DFT results

| Formula | Space group | Functional | Fr₂ZnCdAs₂–Fr₂ZnCdSb₂ mixing energy (P6̄m2 endmembers as reference) [meV atom⁻¹] |
|---|---|---|---|
| AsCdFr₂SbZn | Cm, no. 8 | HSE06 | 7.303 |